PBEsol gives B2NP in Pmn21 (pressurized to 3 GPa) (remark: without LO-TO splitting) a highest zone-center phonon of 1011 cm⁻¹.
PBEsol gives ordered Hf1.5Ti0.5Rh in P4/mmm a volume of 17.5 Å³ per atom.